When [BiF4(H2O)]⁻ dissolved in water (distorted square-based pyramid, 2S+1 = 1) is calculated with B3LYP-D4/C-PCM with no outer waters, the shortest bond length from Bi to F is 2.120 Å, the longest bond length from Bi to F is 2.239 Å and the bond length from Bi to water is 2.684 Å.